Calculated properties

crystal & symmetry & system & method & remark & result \\
\hline
tetragonal ordered Ba0.5Ca0.5NbO3 & P4/mmm & - & r2SCAN+rVV10 & doubtful & density of states within about 0.2 eV of the Fermi level 0.243 states/eV per atom \\
monoclinic molybdenum rhenium selenide (MoReSe4) & Cm & lattice fixed to that of MoReS4 & r2SCAN+rVV10 & - & density of states within about 0.2 eV of the Fermi level 0.351 states/eV per atom \\
orthorhombic hafnium titanium nitride (HfTiN) & Cmmm & under biaxial strain of +1.5% in the (001) plane & rVV10 & - & density of states within about 0.2 eV of the Fermi level 0.456 states/eV per atom \\
hexagonal CrN (chromium nitride) & P-6m2 & under biaxial strain of +2.4% in the (11-20) plane & TPSS & - & density of states within about 0.2 eV of the Fermi level 0.740 states/eV per atom; mean Fermi velocity 3.221 10⁵ m/s \\
orthorhombic ordered Zr0.2Ti0.8N & Immm & under 1.5 GPa & DFT-PBE & - & density of states within about 0.2 eV of the Fermi level 0.398 states/eV per atom \\
trigonal B2InN2Sb & P3m1 & under 3 GPa & DFT (LDA) & - & density of states within about 0.2 eV of the Fermi level 0.126 states/eV per atom \\
tetragonal titanium tungsten oxide (TiWO4) & I-4m2 & (001) in-plane biaxial strain of -2.25%, no out-of-plane cell relaxation & DFT-PBEsol & - & density of states within about 0.2 eV of the Fermi level 0.248 states/eV per atom; energy relative to the unstrained cell 28.98 meV/atom; mean in-plane stress, positive in tension -20.05 GPa \\
rhombohedral C3Ge2PbSi4 & R3m & under 8 GPa & DFT-r2SCAN & - & density of states within about 0.2 eV of the Fermi level 0.159 states/eV per atom \\
CdPb3SeTe3 & P4/mmm & - & PW91 & doubtful & density of states within about 0.2 eV of the Fermi level 0.092 states/eV per atom \\
orthorhombic intermetallic MnSnBi & Fmmm & under biaxial strain of -1.5% in the (010) plane & DFT-PBE & - & density of states within about 0.2 eV of the Fermi level 0.604 states/eV per atom; spin polarisation near the Fermi level -15.86 %; largest spin moment on one atom 3.150 μB; energy relative to the unstrained cell 3.818 meV/atom; mean in-plane stress, positive in tension -1.664 GPa \\
TiWNi2 & P4/mmm & on the lattice of TiWRu2 & DFT-PBEsol & - & density of states within about 0.2 eV of the Fermi level 1.561 states/eV per atom; mean Fermi velocity 2.303 10⁵ m/s \\
Ru2NbCN2 & Pm & on the lattice of Ta2NbCN2 & rVV10 & - & density of states within about 0.2 eV of the Fermi level 0.759 states/eV per atom \\